r2SCAN predicts that ZnSiN2 (I-42d) has a directionally averaged lattice thermal conductivity κL at 300 K of 54.27 W/m·K, a κph(300 K) perpendicular to the c axis of 52.87 W/m·K, a lattice thermal conductivity in the c direction at 300 K of 57.05 W/m·K and an isotopically pure lattice thermal conductivity κ_pure at 300 K, averaged over x, y and z of 57.00 W/m·K. SOGGA gives Al3P2Sb (I-4m2) a volume of 22.9 Å³/atom. r2SCAN gives Pt2Ge (I4/mmm) a (ρλ)_ab of 16.73 10⁻¹⁶ Ω m² and a ρ × λ parallel to the c axis of 6.857 10⁻¹⁶ Ω m². HSE06+D3(BJ) predicts that ordered Cd0.25Hg0.75O (Pm) (+1% biaxial strain in the (010) plane) (remark: without LO-TO splitting) has a highest Γ-point phonon frequency of 611 1/cm. PET-OMAD-S (machine-learned potential) gives Nb2Si (I4/mcm) (remark: without LO-TO splitting) a highest Γ-point phonon frequency of 361 1/cm. HISS+SOC predicts that NaCdIrH6 (F-43m) (at 7.5 GPa) has a lowest Γ-point phonon frequency excluding acoustic modes (imaginary reported as negative) of 100.4 1/cm. optB88-vdW predicts that GeS2 (P3_121) (+0.75% biaxial strain in the (0001) plane) (remark: without LO-TO splitting) has a highest Γ-point phonon frequency of 372 1/cm. HSE06 predicts that Y2ZrScP2 (Immm) has a theoretical band gap Eg of 0.00 eV. r²SCAN+D3(BJ)-ATM predicts that VRhZn (P4/nmm) (-3% biaxial strain in the (001) plane, other dimensions held) (remark: doubtful: the average over energy may be far from the value at the Fermi level itself, and can even change the other way) has an electronic density of states near the Fermi level (within about 0.2 eV) of 0.547 states/eV per atom. HSE06 gives Cu2ZnIn2Se5 (Cm) a mh* (harmonic average over directions) of 0.294 m₀. rigid-ion Morse (force field) predicts that Ruddlesden-Popper Ba2ZrO4 (I4/mmm) (-1.5% biaxial strain in the (001) plane) has an elastic strain energy of 7.532 meV per atom and a mean biaxial stress (tension positive) of -4.912 GPa. SevenNet-0 (machine-learned potential) predicts that Rh3As2 (P-3m1) (remark: without LO-TO splitting) has a highest Γ-point phonon frequency of 220 1/cm. r2SCAN predicts that TiNiGe (Pnma) (-2% uniaxial strain along [010]) has a volume of 13.6 Å³/atom. r2SCAN predicts that Mn2FeGe (F-43m) (remark: doubtful) has a longitudinal acoustic velocity (polycrystalline average) of 4.772 km s⁻¹, a polycrystalline transverse sound velocity of 1.959 km s⁻¹ and a θD^el of 283.5 K. PET-OMat-S (machine-learned potential) predicts that Zr2Ir (I4/mcm) has a volume of 20.5 Å³/atom. PBEsol gives AlBP2 (P-4m2) (at 12 GPa) a volume of 14.4 Å³/atom.